Simulation summary

With r²SCAN+rVV10 with HSE06 band edges, we obtain for Pnma MoO3(100) on Fm-3m Rb2SnCl6(111) a valence offset (film less substrate) of -1.78 eV and a conduction offset (film less substrate) of -2.35 eV.
Calculations on Pnma Ca3SiO(110) on P42/mnm TiO2(110) with r²SCAN+rVV10 with HSE06 band edges yield a valence offset (film less substrate) of 3.33 eV and a conduction offset (film less substrate) of 0.51 eV.
With r²SCAN+rVV10 with HSE06 band edges, we obtain for I-42d ZnSiAs2 (110) covered by F-43m AlAs (110), fit 2 (remark: not checked against measurements) a valence offset (film less substrate) of -0.41 eV and a conduction offset (film less substrate) of -0.13 eV.
Calculations on Fd-3m Si(111) on R-3m RbTmO2(10-14) with r²SCAN+rVV10 with HSE06 band edges (remark: 4f levels left out) yield a valence offset (film less substrate) of 2.29 eV and a conduction offset (film less substrate) of -1.71 eV.
With r²SCAN+rVV10 with HSE06 band edges, we obtain for P213 RuSi (110) covered by P21/m ZrSe3 (001) a valence offset (film less substrate) of -0.44 eV and a conduction offset (film less substrate) of -0.19 eV.
With r²SCAN+rVV10 with HSE06 band edges, we obtain for Pm-3m BaSnO3(110) on R-3m BaTiF6(01-12) a valence offset (film less substrate) of 3.44 eV and a conduction offset (film less substrate) of -0.61 eV.
Calculations on I4mm BaSrTi2O6 (100) [perovskite (110)] covered by Pnma Sb2S3 (100) with r²SCAN+rVV10 with HSE06 band edges yield a valence offset (film less substrate) of 0.95 eV and a conduction offset (film less substrate) of -0.57 eV.
Calculations on F-43m AlAs(110) on P-4m2 InGaAs2(112) [zincblende (110)] with HSE06 (remark: not checked against measurements) yield a valence offset (film less substrate) of -0.73 eV and a conduction offset (film less substrate) of 0.66 eV.
Calculations on Pmc21 AlGaN2(100) [wurtzite (11-20)] on Cmcm Gd3NbO7(010) with r²SCAN+rVV10 with HSE06 band edges (remark: 4f levels left out) yield a valence offset (film less substrate) of -0.12 eV and a conduction offset (film less substrate) of 0.01 eV.
With r²SCAN+rVV10 with HSE06 band edges, we obtain for Fddd Ag2SeO4(001) on Pmn21 Cu2MgSiS4(110) a valence offset (film less substrate) of -1.08 eV and a conduction offset (film less substrate) of -2.15 eV.
Calculations on F-43m GaSb (110) covered by I-42d CuInTe2 (110) with r²SCAN+rVV10 with HSE06 band edges yield a valence offset (film less substrate) of -0.39 eV.
With r²SCAN+rVV10 with HSE06 band edges, we obtain for Fm-3m BaTe (100) covered by P21/m ZrS3 (001) a valence offset (film less substrate) of -1.59 eV and a conduction offset (film less substrate) of -1.67 eV.